DFT results

amorphous SiO2 surface with 4.1 fluorine atoms per square nanometer, etch step (*O)2SiF2 + CH3F(g) → (*O)SiF3 + *OCH3 (CH3F breaking the Si-O back bond; once the site has reacted with 1 HF), reacting Si: initial d(Si-F) = 1.56, 1.57 Å, d(Si-O) = 1.60, 1.60 Å, 1.60 Å bond broken, 1.45 nm² supercell / r²SCAN+rVV10 (remark: one patch of a glass that a learned potential made; one site of one small amorphous model; the surface is metastable, as it has a lower form) / ΔE_ZPE, adsorbed reactant to TS -0.06 eV / ΔE_ZPE of the transition state vs. separated reactants -0.01 eV / zero-point contribution to the adsorption energy of the reactant 0.05 eV / ZPE correction to the reaction energy (separated reactants → product) 0.06 eV
Ge(111), with one H on each top Ge atom, etch step (*Ge)GeHCl2 + HF(g) + H2O(g) → *GeH + GeHCl2F(g) + H2O(g) (HF breaking the last Ge-Ge back bond, with H2O as the proton's relay), 1.25 nm² cell / r²SCAN+rVV10 / ΔE_ZPE, adsorbed reactant to TS 0.00 eV / ΔE_ZPE of the transition state vs. separated reactants 0.16 eV / ΔE_ZPE (coadsorption of both molecules, before reaction) 0.16 eV / ΔZPE of reaction (isolated reactants to isolated products) 0.00 eV
Si(110) with a single fluorine atom chemisorbed on each first-layer silicon atom, etch step (*Si)SiF3 + H2O(g) → *SiH + SiF3(OH)(g) (H2O breaking the last Si-Si back bond; once the site has reacted with 2 F2), lateral cell size: 1.25 nm² / r²SCAN+rVV10 / ΔE_ZPE, adsorbed reactant to TS 0.08 eV / ΔE_ZPE of the transition state vs. separated reactants 0.12 eV / zero-point contribution to the adsorption energy of the reactant 0.04 eV